Computed values

Compound	Case	Theory	Remark	Result
the aqueous cleavage of the Si-N bond of Si(NH2)2(OH)-NHSiH3 (a cluster model of silicon nitride) by F⁻	2 further explicit waters, etchant at 1 mol/L, an alternative to the lowest path found, associative path	ωB97M-V/C-PCM//B3LYP-D4	this method missed its lab check; ωB97M-V's Si-N barriers are far below those from measured etch rates	Gibbs energy barrier at 25 °C (largest rise from the reactants or any minimum reached first) 67.6 kJ/mol
aqueous cleavage of the Si-Si bond of Si(OH)3-SiH2BH3⁻ (a cluster model of boron-doped silicon) by OH⁻	3 additional explicit water molecules, 1 M etchant, associative mechanism	r²SCAN-D4/SMD//B3LYP-D4	this method missed its lab check; continuum solvation is poor at so high a charge	Gibbs energy barrier at 25 °C (largest rise from the reactants or any minimum reached first) 86.2 kJ/mol; log10 of the Eyring rate per bond in s⁻¹ (25 °C, 1 mol/L of etchant) -2.3
aqueous ScF2(H2O)-OSc(OH)2(H2O) + H2O2 reaction (Sc–O cleaved, etchant O–O bond preserved, Sc2O3 cluster model)	1 M etchant, 3 more waters treated explicitly, bond from the metal to the incoming group forms first	r²SCAN-D4/SMD//B3LYP-D4	this method missed its lab check; the metal has fewer neighbors than in many solids, so may react far more easily than its film; the metal may hold too few waters; ωB97M-V's barriers on metals are below measured ones; forms with a further bridge, which can be much lower, were left out	Gibbs energy barrier at 25 °C (largest rise from the reactants or any minimum reached first) 37.4 kJ/mol; log10 of the Eyring rate per bond in s⁻¹ (25 °C, 1 mol/L of etchant) 6.2
the aqueous cleavage of the Si-O bond of Si(NH2)3-OSiH3 (a cluster model of silicon oxynitride) by H3PO4 with H3O⁺	3 further explicit waters, etchant at 1 mol/L, its parts already together, an alternative to the lowest path found, associative path	PBE0-D3(BJ)/SMD//B3LYP-D4	this method missed its lab check; a structure keeps a stray imaginary mode	Gibbs energy barrier at 25 °C (largest rise from the reactants or any minimum reached first) 72.2 kJ/mol
the aqueous cleavage of the Ti-N bond of Ti(OOH)(OH)2-NHTi(OH)3 (a cluster model of titanium nitride in peroxide) by OH⁻	3 further explicit waters, etchant at 1 mol/L, hydrolysis	r²SCAN-D4/SMD//B3LYP-D4	this method missed its lab check; the metal has fewer neighbors than in many solids, so may react far more easily than its film; the metal may hold too few waters; ωB97M-V's barriers on metals are below measured ones; forms with a further bridge, which can be much lower, were left out	Gibbs energy barrier at 25 °C (largest rise from the reactants or any minimum reached first) 13.9 kJ/mol; log10 of the Eyring rate per bond in s⁻¹ (25 °C, 1 mol/L of etchant) 10.4
HF2⁻ cleavage of the Si–H bond of SiH(NH2)2–H in water, a hydrogen-rich nitride or polysilazane cluster model	+3 explicit H2O, 1 M etchant, associative route, 2nd alternative to the lowest route found	LC-ωPBE-D3(BJ)/SMD//B3LYP-D4	this method missed its lab check	Gibbs energy barrier at 25 °C (largest rise from the reactants or any minimum reached first) 111.0 kJ/mol
Si-N bond-breaking reaction in wet etching of silicon nitride by aqueous H3PO4 plus H3O⁺ (cluster model Si(NH2)3-NH2)	3 more waters included explicitly, 1 mol dm⁻³ etchant with its components already associated, proceeds associatively, not by the lowest path found	LC-ωPBE-D3(BJ)/SMD//B3LYP-D4	this method missed its lab check; ωB97M-V's Si-N barriers are far below those from measured etch rates	Gibbs energy barrier at 25 °C (largest rise from the reactants or any minimum reached first) 71.5 kJ/mol
cleavage of the W–O bond by HBr in water for the WO2(OH)-OWO2OH cluster model of WO3	microsolvated by 3 additional H2O, c(preassociated etchant) = 1 mol/L, entering ligand first adds to the metal center	LC-ωPBE-D3(BJ)/SMD//B3LYP-D4	this method missed its lab check; the metal has fewer neighbors than in many solids, so may react far more easily than its film; the metal may hold too few waters; ωB97M-V's barriers on metals are below measured ones; forms with a further bridge, which can be much lower, were left out	Gibbs energy barrier at 25 °C (largest rise from the reactants or any minimum reached first) 57.4 kJ/mol; log10 of the Eyring rate per bond in s⁻¹ (25 °C, 1 mol/L of preassociated etchant) 2.7
H3O⁺-assisted hydrolysis of Si(CH3)3–OH (a cluster mimicking low-k organosilica) at the Si–O bond in water	with 3 extra water molecules treated explicitly, 1 mol L⁻¹ etchant, direct pathway involving no adduct	LC-ωPBE-D3(BJ)/SMD//B3LYP-D4	this method missed its lab check; a lower path may exist; probably too high, as the hydronium must stay beside the bond	Gibbs energy barrier at 25 °C (largest rise from the reactants or any minimum reached first) 70.8 kJ/mol; log10 of the Eyring rate per bond in s⁻¹ (25 °C, 1 mol/L of etchant) 0.4
SiH2(GeH3)–GeH3 + H2O (aqueous Si–Ge cleavage, SiGe cluster model)	no further explicit waters, etchant at 1 mol/L, direct path with no adduct	DLPNO-CCSD(T)/CBS//B3LYP-D4 plus ωB97M-V/SMD solvation	this method missed its lab check; ωB97M-V's barriers for Ge and SiGe are far above those from measured etch rates	Gibbs energy barrier at 25 °C (largest rise from the reactants or any minimum reached first) 171.9 kJ/mol; log10 of the Eyring rate per bond in s⁻¹ (25 °C, in pure water) -17.3
the aqueous cleavage of the Si-O bond of Si(OH)F2-OH by F⁻	3 further explicit waters, etchant at 1 mol/L, associative path	PBE0-D3(BJ)/SMD//B3LYP-D4	this method missed its lab check	Gibbs energy barrier at 25 °C (largest rise from the reactants or any minimum reached first) 72.8 kJ/mol; log10 of the Eyring rate per bond in s⁻¹ (25 °C, 1 mol/L of etchant) 0.0
aqueous-phase H2O2/HF oxidation of the Si–Si bond in a SiH(SiH3)(OH)-SiH3 cluster representing silicon	3 more H2O in the explicit shell, preassociated etchant at 1 mol/L, alternative to the lowest route, oxidation via several elementary steps	PBE0-D3(BJ)/SMD//B3LYP-D4	this method missed its lab check	Gibbs energy barrier at 25 °C (largest rise from the reactants or any minimum reached first) 91.9 kJ/mol
Si-N bond-breaking reaction in wet etching of silicon nitride by aqueous HF plus H3O⁺ (cluster model Si(OH)3-NHSi(NH2)3)	3 additional explicit water molecules, 1 M preassociated etchant, associative pathway	LC-ωPBE-D3(BJ)/SMD//B3LYP-D4	this method missed its lab check; ωB97M-V's Si-N barriers are far below those from measured etch rates	Gibbs energy barrier at 25 °C (largest rise from the reactants or any minimum reached first) 37.4 kJ/mol; log10 of the Eyring rate per bond in s⁻¹ (25 °C, 1 mol/L of preassociated etchant) 6.2
Si-O bond-breaking step in wet etching of Ga silicate by aqueous HF2⁻ (cluster model SiF3-OGa(OH)2(H2O))	3 additional explicit water molecules, 1 M etchant, associative pathway, not the lowest path found	LC-ωPBE-D3(BJ)/SMD//B3LYP-D4	this method missed its lab check; the metal has fewer neighbors than in many solids, so may react far more easily than its film; the metal may hold too few waters; forms with a further bridge, which can be much lower, were left out	Gibbs energy barrier at 25 °C (largest rise from the reactants or any minimum reached first) 52.1 kJ/mol
aqueous ring-opening hydrolysis of Si(NH2)2NH(SiH2NH)3 (a cluster representing silicon nitride) via H3PO4-assisted Si–N cleavage at Si(NH2)2-NH	3 additional explicit water molecules, 1 M etchant, associative mechanism	PBE0-D3(BJ)/SMD//B3LYP-D4	this method missed its lab check; probably overstates the barrier, as another protonated group would leave first; another path, with a much lower barrier, may be taken instead; ωB97M-V's Si-N barriers are far below those from measured etch rates	Gibbs energy barrier at 25 °C (largest rise from the reactants or any minimum reached first) 61.1 kJ/mol; log10 of the Eyring rate per bond in s⁻¹ (25 °C, 1 mol/L of etchant) 2.1
the aqueous cleavage of the Mo-O bond of MoO2(OH)-OMoO2OH (a cluster model of MoO3) by NH2OH (by its O)	3 further explicit waters, etchant at 1 mol/L, a path on which the metal first binds the new group	ωB97M-V/SMD//B3LYP-D4	this method missed its lab check; the metal has fewer neighbors than in many solids, so may react far more easily than its film; the metal may hold too few waters; ωB97M-V's barriers on metals are below measured ones; forms with a further bridge, which can be much lower, were left out	Gibbs energy barrier at 25 °C (largest rise from the reactants or any minimum reached first) 35.3 kJ/mol; log10 of the Eyring rate per bond in s⁻¹ (25 °C, 1 mol/L of etchant) 6.6
aqueous cleavage of the Ti-N bond of Ti(NH2)3-NHTi(NH2)3 (a cluster model of a nitrogen-rich nitride of Ti) by HO2⁻ (keeping its O-O bond)	+3 explicit H₂O, c(etchant) = 1 mol/L, metal first coordinates the entering group, alternative to the most favorable path found	PBE0-D3(BJ)/SMD//B3LYP-D4	this method missed its lab check; the metal has fewer neighbors than in many solids, so may react far more easily than its film; the metal may hold too few waters; ωB97M-V's barriers on metals are below measured ones; forms with a further bridge, which can be much lower, were left out	Gibbs energy barrier at 25 °C (largest rise from the reactants or any minimum reached first) 37.0 kJ/mol
the aqueous cleavage of the Si-Si bond of SiH(SiH3)2-SiH3 (a cluster model of silicon) by OH⁻	4 further explicit waters, etchant at 1 mol/L, associative path	r²SCAN-D4/SMD//B3LYP-D4	this method missed its lab check	Gibbs energy barrier at 25 °C (largest rise from the reactants or any minimum reached first) 65.4 kJ/mol; log10 of the Eyring rate per bond in s⁻¹ (25 °C, 1 mol/L of etchant) 1.3
aqueous Ge(OH)3-OSiH3 + H3PO4 reaction (Ge–O cleavage, SiGe oxide cluster model)	2 additional explicit water molecules, 1 M etchant, associative pathway, not the lowest path found	PBE0-D3(BJ)/SMD//B3LYP-D4	this method missed its lab check	Gibbs energy barrier at 25 °C (largest rise from the reactants or any minimum reached first) 43.3 kJ/mol
H3O⁺-assisted hydrolysis of Si(OH)3–CH3 (a cluster mimicking low-k organosilica) at the Si–C bond in water	extra explicit H2O: 4, etchant: 1 mol/L, mechanism: dissociative	r²SCAN-D4/SMD//B3LYP-D4	this method missed its lab check; a structure keeps a stray imaginary mode; probably too high, as the hydronium must stay beside the bond	Gibbs energy barrier at 25 °C (largest rise from the reactants or any minimum reached first) 151.4 kJ/mol; log10 of the Eyring rate per bond in s⁻¹ (25 °C, 1 mol/L of etchant) -13.7
aqueous scission of the Si-Si bond in Si(OH)2-Si by water, assisted by NH3, on the edge of a 10-atom silicon cage terminated with H, a cluster model of Si (100)	3 additional explicit water molecules, 1 M etchant, associative mechanism	PBE0-D3(BJ)/SMD//B3LYP-D4	this method missed its lab check	Gibbs energy barrier at 25 °C (largest rise from the reactants or any minimum reached first) 44.9 kJ/mol; log10 of the Eyring rate per bond in s⁻¹ (25 °C, 1 mol/L of etchant) 4.9
aqueous cleavage of the Ge-Ge bond of GeH2-Ge on an edge of a ten-atom cage cut from germanium and capped with H, as on a (100) face (a cluster model of germanium) by OH⁻	with 3 extra water molecules treated explicitly, 1 mol L⁻¹ etchant, direct pathway involving no adduct	PBE0-D3(BJ)/SMD//B3LYP-D4	this method missed its lab check; ωB97M-V's barriers for Ge and SiGe are far above those from measured etch rates	Gibbs energy barrier at 25 °C (largest rise from the reactants or any minimum reached first) 113.5 kJ/mol; log10 of the Eyring rate per bond in s⁻¹ (25 °C, 1 mol/L of etchant) -7.1
aqueous cleavage of the Si-O bond of Si(OH)3-OPO(OH)2 (a cluster model of phosphosilicate glass) by two HF	3 additional explicit water molecules, 1 M preassociated etchant, associative pathway	LC-ωPBE-D3(BJ)/SMD//B3LYP-D4	this method missed its lab check	Gibbs energy barrier at 25 °C (largest rise from the reactants or any minimum reached first) 30.7 kJ/mol; log10 of the Eyring rate per bond in s⁻¹ (25 °C, 1 mol/L of preassociated etchant) 7.4
H3PO4-mediated Si–N bond cleavage in the Si(OH)3-NHSiH3 cluster model of SiN_x in water	2 additional explicit water molecules, 1 M etchant, associative mechanism	ωB97M-V/C-PCM//B3LYP-D4	this method missed its lab check; ωB97M-V's Si-N barriers are far below those from measured etch rates	Gibbs energy barrier at 25 °C (largest rise from the reactants or any minimum reached first) 35.3 kJ/mol; log10 of the Eyring rate per bond in s⁻¹ (25 °C, 1 mol/L of etchant) 6.6
Si–O bond rupture in Si(OH)3-OH on reaction with H3PO4 in aqueous medium	1 extra explicit water, etchant concentration 1 mol dm⁻³, secondary associative pathway (the lowest path found is another)	PBE0-D3(BJ)/SMD//B3LYP-D4	this method missed its lab check	Gibbs energy barrier at 25 °C (largest rise from the reactants or any minimum reached first) 54.6 kJ/mol
the aqueous cleavage of the Al-N bond of Al(OH)F(H2O)-NHAl(OH)2(H2O) (a cluster model of AlN) by acid hydrolysis with H3O⁺	3 further explicit waters, etchant at 1 mol/L, hydrolysis	PBE0-D3(BJ)/SMD//B3LYP-D4	this method missed its lab check; the metal has fewer neighbors than in many solids, so may react far more easily than its film; the metal may hold too few waters; ωB97M-V's barriers on metals are below measured ones; forms with a further bridge, which can be much lower, were left out	Gibbs energy barrier at 25 °C (largest rise from the reactants or any minimum reached first) 65.9 kJ/mol; log10 of the Eyring rate per bond in s⁻¹ (25 °C, 1 mol/L of etchant) 1.2
the aqueous cleavage of the Si-O bond of Si(OH)2F-OSi(OH)3 (a cluster model of SiO2) by water	no further explicit waters, etchant at 1 mol/L, associative path	ωB97M-V/C-PCM//B3LYP-D4	this method missed its lab check	Gibbs energy barrier at 25 °C (largest rise from the reactants or any minimum reached first) 131.4 kJ/mol; log10 of the Eyring rate per bond in s⁻¹ (25 °C, in pure water) -10.2
Si–Si bond scission in Si(OH)3-Si(GeH3)3 (SiGe cluster model) by aqueous F⁻	3 additional explicit water molecules, 1 M etchant, associative mechanism	PBE0-D3(BJ)/SMD//B3LYP-D4	this method missed its lab check	Gibbs energy barrier at 25 °C (largest rise from the reactants or any minimum reached first) 46.5 kJ/mol; log10 of the Eyring rate per bond in s⁻¹ (25 °C, 1 mol/L of etchant) 4.7
HF2⁻/NH4⁺ etching of the Si-H bond of the SiH2(GeH3)-H cluster (model for SiGe) in water	3 additional explicit water molecules, 1 M preassociated etchant, associative pathway	ωB97M-V/C-PCM//B3LYP-D4	this method missed its lab check	Gibbs energy barrier at 25 °C (largest rise from the reactants or any minimum reached first) 79.9 kJ/mol; log10 of the Eyring rate per bond in s⁻¹ (25 °C, 1 mol/L of preassociated etchant) -1.2
Si(OH)3–OSi(OSiH3)3 + H2O (aqueous Si–O cleavage, SiO2 cluster model)	neat H₂O, associative path, 3 added explicit H₂O	LC-ωPBE-D3(BJ)/SMD//B3LYP-D4	this method missed its lab check	Gibbs energy barrier at 25 °C (largest rise from the reactants or any minimum reached first) 77.0 kJ/mol; log10 of the Eyring rate per bond in s⁻¹ (25 °C, in pure water) -0.7
aqueous Hf(OH)3-OHf(OH)3 + HF2⁻ reaction (Hf–O cleavage, HfO2 cluster model)	1 M etchant, 3 more waters treated explicitly, bond from the metal to the incoming group forms first	LC-ωPBE-D3(BJ)/SMD//B3LYP-D4	this method missed its lab check; the metal has fewer neighbors than in many solids, so may react far more easily than its film; the metal may hold too few waters; ωB97M-V's barriers on metals are below measured ones; forms with a further bridge, which can be much lower, were left out	Gibbs energy barrier at 25 °C (largest rise from the reactants or any minimum reached first) 62.8 kJ/mol; log10 of the Eyring rate per bond in s⁻¹ (25 °C, 1 mol/L of etchant) 1.8
the aqueous cleavage of the Ti-O bond of Ti(OSiH3)2(OH)-OSiH3 (a cluster model of a silicate of Ti) by water	3 further explicit waters, in pure water, hydrolysis	ωB97M-V/SMD//B3LYP-D4	this method missed its lab check; the metal has fewer neighbors than in many solids, so may react far more easily than its film; the metal may hold too few waters; ωB97M-V's barriers on metals are below measured ones; forms with a further bridge, which can be much lower, were left out	Gibbs energy barrier at 25 °C (largest rise from the reactants or any minimum reached first) 50.2 kJ/mol; log10 of the Eyring rate per bond in s⁻¹ (25 °C, in pure water) 4.0